Simulation summary

[DFT (r2SCAN)] RbKNaH₃ [P2₁/m]: mean Bader effective charge QB of Rb = 0.77 e, mean Bader effective charge QB of K = 0.78 e, mean Bader effective charge QB of Na = 0.82 e, mean Bader effective charge QB of H = -0.79 e